DFT results

Crystal, Space group, Method, Remark, Mixing energy relative to Nb₃MoCo₂Cu₂ and Nb₃MoNi₂Cu₂ in the P4mm structure [meV atom⁻¹]
Nb₃MoCoNiCu₂, Pmm2, r2SCAN+rVV10, doubtful: it includes the strain energy of another functional's geometry, -21.88